Computed values

[DFT-PBEsol] Zr5Ru4Ni (No. 123): elastic modulus C33 = 258.6 GPa, elastic modulus C44 = 60.76 GPa, Poisson's ratio νH in the Hill approximation = 0.335, longitudinal wave velocity of the polycrystalline aggregate = 5.504 km/s, polycrystalline transverse sound velocity = 2.743 km/s, Debye characteristic temperature from elastic data = 358.5 K
[DFT (LDA)] CdZnSi2As4 (No. 82): elastic modulus C33 = 102.3 GPa, elastic modulus C44 = 51.54 GPa, Poisson's ratio νH in the Hill approximation = 0.278, longitudinal wave velocity of the polycrystalline aggregate = 5.033 km/s, polycrystalline transverse sound velocity = 2.789 km/s, Debye characteristic temperature from elastic data = 328.7 K
[DFT (LDA)] NbIrCo (No. 194): elastic modulus C33 = 566.3 GPa, elastic modulus C44 = 106.2 GPa, Poisson's ratio νH in the Hill approximation = 0.316, longitudinal wave velocity of the polycrystalline aggregate = 5.862 km/s, polycrystalline transverse sound velocity = 3.043 km/s, Debye characteristic temperature from elastic data = 426.9 K
[DFT-PBEsol] Ru2PtGa3 (No. 123): elastic modulus C33 = 337.4 GPa, elastic modulus C44 = 76.77 GPa, Poisson's ratio νH in the Hill approximation = 0.338, longitudinal wave velocity of the polycrystalline aggregate = 5.116 km/s, polycrystalline transverse sound velocity = 2.530 km/s, Debye characteristic temperature from elastic data = 353.2 K
[DFT-PBEsol] V4Pd5 (No. 139): elastic modulus C33 = 244.1 GPa, elastic modulus C44 = 72.45 GPa, Poisson's ratio νH in the Hill approximation = 0.391, longitudinal wave velocity of the polycrystalline aggregate = 5.358 km/s, polycrystalline transverse sound velocity = 2.264 km/s, Debye characteristic temperature from elastic data = 317.6 K
[DFT-PBEsol] HfPdCu (No. 123): elastic modulus C33 = 305.9 GPa, elastic modulus C44 = 72.07 GPa, Poisson's ratio νH in the Hill approximation = 0.344
[hybrid DFT (HSE06)] Sc7Hf2 (No. 162): elastic modulus C33 = 153.5 GPa, elastic modulus C44 = 15.44 GPa, Poisson's ratio νH in the Hill approximation = 0.315
[DFT-PBEsol] Ta3NbC4 (No. 166): elastic modulus C33 = 573.4 GPa, elastic modulus C44 = 271.7 GPa, Poisson's ratio νH in the Hill approximation = 0.229
[DFT-PBEsol] Rb4ZnP2 (No. 166): elastic modulus C33 = 39.21 GPa, elastic modulus C44 = 4.72 GPa, maximum zone-centre vibrational frequency of the computational cell = 407.4 cm^-1, Poisson's ratio νH in the Hill approximation = 0.297, longitudinal wave velocity of the polycrystalline aggregate = 2.980 km/s, polycrystalline transverse sound velocity = 1.602 km/s
[DFT-PBEsol] Pd6AuIn8 (No. 148): elastic modulus C33 = 204.1 GPa, elastic modulus C44 = 34.43 GPa, Poisson's ratio νH in the Hill approximation = 0.355, longitudinal wave velocity of the polycrystalline aggregate = 4.000 km/s, polycrystalline transverse sound velocity = 1.897 km/s, Debye characteristic temperature from elastic data = 236.4 K
[DFT (r2SCAN)] Ir2ZnAl (No. 123): elastic modulus C33 = 370.3 GPa, elastic modulus C44 = 138.2 GPa, Poisson's ratio νH in the Hill approximation = 0.282, longitudinal wave velocity of the polycrystalline aggregate = 5.251 km/s, polycrystalline transverse sound velocity = 2.895 km/s, Debye characteristic temperature from elastic data = 404.0 K
[DFT-PBEsol] Y3ScIn4 (No. 123): elastic modulus C33 = 78.74 GPa, elastic modulus C44 = 52.99 GPa, Poisson's ratio νH in the Hill approximation = 0.323